First-principles data

Formula & Space group & System & Functional & Remark & Result \\
\hline
Ge$_3$Si$_3$N$_8$ & R3, no. 146 & neutral v$_\text{Si}$ defect, 28-site supercell, all Δμ = 0 relative to the elemental phases & MACE-MPA-0 (machine-learned potential) & - & defect formation enthalpy ΔH$_f$ 8.67 eV \\
InGaP2 & P3m1 & (11-20) surface, 10.0 Å film & LAK & doubtful: it includes the strain energy of another functional's geometry & surface energy 0.65 J/m² \\
SnPtSe4 & P-3m1 & Ga substituting for Sn, 1 in 4 & r2SCAN & - & D(E) averaged from about 0.4 eV below to about 0.4 eV above E$_F$ 0.172 states/eV per atom \\
NiMgKO$_6$I (11$\bar{2}$0) surface & P312, no. 149 & 5.2 Å thick film & PBEsol & - & maximum local spin moment 0.943 Bohr magnetons \\